Calculated properties

At the DFT-r2SCAN level, a freestanding sheet of WMo3O12 (uniaxial strain of +2% in the sheet plane, transverse to the shortest primitive vector) (remark: doubtful) shows an IP of 8.3 eV.
According to MS2, a sheet of InSbTe3 (+1.6% biaxial strain in its plane) (remark: doubtful) has an IP of 5.4 eV.
According to DFT-PBE, a freestanding sheet of BiSbTe3 has an IP of 5.2 eV.
According to DFT-r2SCAN, a sheet of La2GeBr2 (+0.8% biaxial strain in its plane) has an IP of 4.9 eV.
According to DFT-HSE06, a freestanding sheet of ZnSn3O4 (remark: doubtful) has an IP of 5.8 eV.
According to DFT-r2SCAN, a sheet of TlF has an IP of 6.1 eV.
According to DFT-PBEsol, a sheet of WMoS2Se2 (+1.6% biaxial strain in its plane) has an IP of 5.6 eV.
According to PBEsol+SOC, a freestanding sheet of GaSe has an IP of 5.8 eV.
At the PW91 level, a freestanding sheet of Sn4S5Se3 (remark: doubtful) shows an IP of 6.2 eV.
According to DFT-PBEsol, a freestanding sheet of HSnPO3 (uniaxial strain of +1.5% in the sheet plane, transverse to the shortest primitive vector) has an IP of 6.1 eV.
At the DFT-r2SCAN level, a freestanding sheet of CuCl2 (isotropic in-plane strain of +2%) shows an IP of 7.2 eV.
At the HSE06@PBE level, a freestanding sheet of Sn3Se5S (isotropic in-plane strain of +2%) (remark: doubtful) shows an IP of 6.7 eV.